Computed values

[RPBE ΔSCF on r2SCAN+rVV10 geometries] W(110) slab with a p(2×1) array of O adatoms in threefold-coordinated hollows (½ monolayer), surface W atom (bonded to O and 10 W, and to C of the adsorbate; 1.1 Å below the adsorbate-free surface's top heavy atom) beside reacted HCOOH (split into CH2O (on W) and O (on W)), surface concentration Γ = 0.88 nm⁻² (remark: its lab check passed, but had no case like this; other products may be lower): W 4f7/2 binding energy (referenced to the Fermi level, calibrated to one measured line) = 31.31 eV, XPS chemical shift of W 4f7/2 from the substrate component = -0.08 eV